SiI$_{2}$ [Pnma] / optB86b-vdW / magnetic moment: 0.00 Bohr magnetons per atom
ZnAsP [P2$_{1}$] / hybrid DFT (HSE06) / magnetic moment: 0.00 Bohr magnetons per atom
LiZrP [P6$_{3}$/mmc] / DFT (r2SCAN) / magnetic moment: 0.00 Bohr magnetons per atom
Ba2AlGeF2 [P63/mmc] / r2SCAN+rVV10 / magnetic moment: 0.00 Bohr magnetons per atom
Sc2Se3 [Fddd] / DFT (r2SCAN) / magnetic moment: 0.00 Bohr magnetons per atom
Li2GeTeO6 [R3] / hybrid DFT (HSE06) / magnetic moment: 0.00 Bohr magnetons per atom
Pb$_{4}$SBr$_{6}$ [Imm2] / r2SCAN+rVV10 / magnetic moment: 0.00 Bohr magnetons per atom
PbI$_{4}$ [I$\bar{4}$2m] / optB86b-vdW / magnetic moment: 0.00 Bohr magnetons per atom
TbRb3F6 [R3] / DFT (r2SCAN) (remark: 4f moments left out) / magnetic moment: 0.00 Bohr magnetons per atom
Li3In2 [R-3m] / DFT (r2SCAN) / magnetic moment: 0.00 Bohr magnetons per atom
Pb$_{3}$CdI$_{8}$ [R$\bar{3}$m] / r2SCAN+rVV10 / magnetic moment: 0.00 Bohr magnetons per atom
Li$_{7}$N$_{2}$H [P$\bar{6}$m2] / DFT (r2SCAN) / magnetic moment: 0.00 Bohr magnetons per atom
Tl17O7Br3 [P63/mmc] / r2SCAN+rVV10 / magnetic moment: 0.00 Bohr magnetons per atom
Zn$_{3}$NbN$_{4}$ [P$\bar{4}$3m] / DFT (r2SCAN) / magnetic moment: 0.12 Bohr magnetons per atom
double perovskite Ba$_{2}$ScTaO$_{6}$ / r2SCAN+rVV10 / magnetic moment: 0.00 Bohr magnetons per atom
MgBaB2O5 [C2] / r2SCAN+rVV10 / magnetic moment: 0.00 Bohr magnetons per atom